DFT results

| Formula | Space group | Case | Method | CBM effective mass [mₑ] |
|---|---|---|---|---|
| Te2Se | P63mc | +3% uniaxial strain along [0001], other dimensions held | r²SCAN+D3(BJ) | 0.13 |
| Cs2AuAs | Cmcm | - | r²SCAN+D3(BJ) | 0.39 |
| Rb₃TaTe₄ | I4̄3m, No. 217 | ε_biax = +3.6% in the (001) plane | r²SCAN+rVV10 | 0.83 |
| SbPS2Se2 | P1 | - | DFT (LDA) | 0.28 |
| RbKCu₂C₄ | P4̄m2, No. 115 | at 2 GPa | DFT-PBEsol | 0.34 |
| CH₃F₂NOS | P1̄, No. 2 | at 1 GPa | DFT (LDA) | 1.79 |